Simulation summary

HISS gives an O vacancy near the interface of orthorhombic Hf0.5Zr0.5O2(100) on amorphous Al2O3 (1.9 Å into the amorphous Al2O3 from interface 2, at a site bonded to 3 Al, Fermi level at the VBM of orthorhombic Hf0.5Zr0.5O2, against O2 molecules) (remark: one site in one model; not converged with the cell's size; not checked against measurements) a formation energy for a defect charge of +1 of 3.25 eV and a formation energy for a defect charge of 0 of 6.97 eV.

rev-vdW-DF2 predicts that the band of the bend of OH bonded to In (mixed with the torsion of OH bonded to Si; Si-O stretch of OH bonded to In and Si; 2 modes per cell) at the reacting site before the step In-O-H* + HfCl4 → In-O-HfCl3* + HCl (earlier: InMe3 binds at O-H and loses Me as CH4, then H2O replaces the grafted group's Me with OH, releasing CH4 (twice)) on α-cristobalite SiO2(101) surface with 4.9 single silanol groups per nm² (1.6 nm² cell) (remark: such values missed their lab check in r2SCAN+rVV10) has an intensity-weighted mean harmonic frequency of 859 cm^-1.

PBEsol ΔSCF on r²SCAN+rVV10 geometries gives a Xe atom (bonded to 2 F) of intact adsorbed XeF2 on clean m-HfO2(001) (coverage 0.95 per nm²) (remark: its lab check passed, but had no case like this; the surface is metastable, as it has a lower form; at best metastable, as a reacted form is lower; less sure, as electrons probably drifted into a level that the hole pulls down) a BE(Xe 3d5/2) relative to E_vac of the surface prior to adsorption (single-line experimental calibration) of 677.70 eV.

optB86b-vdW on r²SCAN geometries predicts that vacancy-mediated Mo diffusion in C2 Si1 Ti3 (P63/mmc) (on Si's site, paired with a vacancy of Si) (remark: not checked against measurements; activation energies built on it missed their lab check) has an in-plane migration barrier, (001) plane of 0.90 eV and a peak energy of the highest impurity–vacancy exchange step, measured from the most strongly bound impurity–vacancy pair of 0.90 eV.

r²SCAN-D4/SMD//B3LYP-D4 predicts that HF-assisted Ge–F bond hydrolysis in aqueous [GeF4-F]⁻ (3 further explicit waters, etchant at 1 mol/L, associative path) (remark: this method missed its lab check) has a Gibbs free energy barrier at 25 °C (largest rise from the reactants or any preceding minimum, including off-path minima) of 70.1 kJ/mol and a log10 of the reaction rate per bond in 1/s from the Eyring equation at 25 °C with 1 M etchant of 0.5.

RPBE//r²SCAN+rVV10 gives the etch step (*Si)SiH2F + H(g) → *Si• + SiH3F(g) (H• breaking the last Si-Si back bond) on slab of Si(111) whose top-layer atoms are each capped with one H (1.15 nm² cell) (remark: not checked against measurements) a binding energy of the reactant to the surface (negative if bound) of 0.02 eV, a reaction energy ΔEr (free reactants → free products) of -1.33 eV, a final-state energy relative to the separated reactants (products still adsorbed) of -1.24 eV and a desorption energy E_des of the volatile product of -0.10 eV.

HSE06 predicts that a Cl–Ti defect pair (Cl_C–Ti_Si) in 4H-SiC (P63mc) (4H polytype, charge +1, spin 1, on the quasi-cubic site of C and the quasi-cubic site of Si, about Cs symmetry, nucleus: C with 4 Si at 1.86 to 1.89 Å, 6.72 Å from the atom with the most spin, mean of 2 alike) (remark: the ground state is unsure) has a smallest-magnitude principal value of the ¹³C hyperfine tensor of 17.3 MHz, an intermediate-magnitude principal value of the ¹³C hyperfine tensor of 17.4 MHz, a largest-magnitude principal component of the carbon-13 HFC tensor of 19.3 MHz and a core-polarization correction to the ¹³C Fermi-contact hyperfine coupling of -0.18 MHz.

rev-vdW-DF2//r²SCAN+rVV10 gives the reaction Al(NMe2)* + F* + Ga(NMe2)3(g) → Al(NMe2)2* + GaF(NMe2)2(g) at a top Al atom (originally bonded to 6 F) on sixfold-coordinated site on the α-AlF3 (01-12) surface (1.92 nm² cell) (remark: not checked against measurements; a state may be metastable) a ΔE_uptake of the ligand of 0.64 eV.

PBEsol gives randomly placed Hf atoms on Mo sites in Mo (Im-3m) (12.0 per 100 lattice sites) a density ρ of 11.2 g cm⁻³ and a relative volume difference from the pristine crystal with the same number of sites (uncertain by 0.5 percentage points or more) of 3.2 %.

PBEsol on rescaled r²SCAN geometries predicts that an added nitrogen atom in amorphous Ta50Si20N30 (in one cell, at the most stable site, with nearby atoms Ta 1.95, Ta 2.08, Ta 2.16, Ta 2.17 Å away, without zero-point energy) (remark: not checked against measurements; the glass itself settled at a site, which makes this unsure; a learned potential made the glass) has a ΔE_sol per atom from N2(g) at the lowest-energy site of -1.77 eV.

HSE06 predicts that Sc replacing Zr (Sc_Zr) in monoclinic ZrO2 (charge 0, spin 1/2, about C1 symmetry, nucleus: Sc with 7 O at 2.06 to 2.35 Å, part of the defect, 2.2 Å from the atom with the most spin) (remark: not checked against measurements; a lower, rearranged state exists) has a ⁴⁵Sc quadrupolar coupling constant CQ of -13.2 MHz and an EFG asymmetry parameter η of 0.14.

RPBE on r²SCAN geometries predicts that one impact of a neutral 5 eV Cl atom on unsupported monolayer h-BN (incident along the normal, aimed at a point 0.1 Å from the highest B atom, on a line that passes 0.10 Å from B at the top and 1.38 Å from N at the top, slab at 0 K, at the moment of the greatest force on the projectile) (remark: not checked against measurements; one trajectory, not a mean) has a potential energy referenced to the undisturbed surface and a distant projectile of 3.31 eV.